DFT results

When Zr9C in R3m is calculated with DFT-r2SCAN, the average volume per atom is 21.7 Å³ per atom.
We ran DFT-r2SCAN on Fe2Rh3Si in P2/m and found that its mass per unit volume is 9.58 g/cc, its formation energy with respect to competing phases is 10 meV per atom, its cohesive energy (E_coh) is 5.53 eV atom⁻¹ and its DOS at the Fermi level is 0.33 per eV per atom.
We ran DFT-r2SCAN on Mn2AlGe2 in P21/m and found that its average volume per atom is 15.5 Å³ per atom.
When NiSe4 in C2/c is calculated with r2SCAN+rVV10 (remark: the magnetic order is undecided), the magnetic moment per atom is 0.00 μB per atom.